Q: What does r²SCAN give for Hf$_2$MnPd (P4/mmm, tetragonal)?
A: The Hf 5d electron count per atom (filled states) is 3.0, the band center ε_5d − E$_F$ of occupied Hf states is -2.59 eV, the Mn 3d electron count per atom (filled states) is 6.0, the band center ε_3d − E$_F$ of occupied Mn states is -1.56 eV, the Pd 4d electron count per atom (filled states) is 9.2 and the band center ε_4d − E$_F$ of occupied Pd states is -4.12 eV.

Task: estimate the r²SCAN result for Ca$_2$Ni$_3$Al$_9$ (Cmcm, orthorhombic).
Answer: ratio of absorption cross-section to particle volume for a small sphere suspended in water at wavelengths of 400 to 700 nm 9.2 μm²/μm³ and ratio of absorption cross-section to particle volume for a small sphere suspended in water at wavelengths of 700 to 1350 nm 3.1 μm²/μm³

Task: estimate the r²SCAN+rVV10 result for Rb4H2S (I41/amd).
Answer: second-order elastic constant C$_{11}$ 32.1 GPa, second-order elastic constant C$_{12}$ 8.0 GPa, second-order elastic constant C$_{13}$ 6.2 GPa, second-order elastic constant C$_{33}$ 32.2 GPa, second-order elastic constant C$_{44}$ 8.1 GPa and second-order elastic constant C$_{66}$ 3.9 GPa

Task: estimate the r²SCAN result for RbH$_4$Cl (Pmmn, orthorhombic).
Answer: minimum H–H interatomic distance 0.75 Å, minimum hydrogen–chlorine bond distance d$_{min}$ 2.84 Å and minimum rubidium–hydrogen bond distance d$_{min}$ 3.09 Å

Q: What does r²SCAN give for Ti3Ge (I4/mmm)?
A: The magnetization M is 0.00 μB/atom.

Task: estimate the r²SCAN result for TlAg$_2$SrF$_8$ (P2/m, monoclinic).
Answer: minimum silver–fluorine bond distance d$_{min}$ 2.19 Å, minimum thallium–fluorine bond distance d$_{min}$ 2.19 Å and minimum strontium–fluorine bond distance d$_{min}$ 2.47 Å

Q: What does r²SCAN give for ZnTiSiO$_5$ (Cc, monoclinic)?
A: The minimum silicon–oxygen bond distance d$_{min}$ is 1.62 Å, the minimum titanium–oxygen bond distance d$_{min}$ is 1.81 Å and the minimum zinc–oxygen bond distance d$_{min}$ is 1.93 Å.

Q: What does r²SCAN give for Na2ThNpN4 (P2/m)?
A: The valence-band separation E$_{v1}$ − E$_{v2}$ within the VBM spin channel is 0.22 eV.

Task: estimate the r²SCAN result for Mg$_8$RuSn$_2$ (Immm, orthorhombic).
Answer: plasma frequency 3.75 eV, root mean square (RMS) electron velocity on the Fermi surface 6.72 ×10⁵ m/s, product of electrical resistivity ρ and carrier mean free path λ 24.9 ×10⁻¹⁶ Ω m², plasma frequency along the direction where it is lowest 3.54 eV, largest principal plasma frequency 4.06 eV and resistivity scaling figure of merit ρλ for the best axis 22.1 ×10⁻¹⁶ Ω m²

Q: What does r²SCAN give for BaCoIrP$_2$ (I$\bar{4}$m2, tetragonal)?
A: The plasma frequency is 4.10 eV, the root mean square (RMS) electron velocity on the Fermi surface is 4.75 ×10⁵ m/s, the product of electrical resistivity ρ and carrier mean free path λ is 14.7 ×10⁻¹⁶ Ω m², the plasma frequency along the direction where it is lowest is 3.73 eV, the largest principal plasma frequency is 4.28 eV and the resistivity scaling figure of merit ρλ for the best axis is 13.6 ×10⁻¹⁶ Ω m².

Q: What does r²SCAN give for LaAcSn6 (P4/mmm)?
A: The real part of the relative permittivity at 633 nm is -17 and the imaginary dielectric function ε$_2$(633 nm) is 20.

Q: What does r²SCAN give for RbLiPuO3 (P21/m)?
A: The magnetization M is 0.67 μB/atom.